{"compound": "In2CuO4", "space_group": "P4/ncc", "system": "on the lattice of Bi2CuO4", "method": "DFT-PBEsol", "remark": "without LO-TO splitting", "ω_max(Γ) [cm^-1]": 493}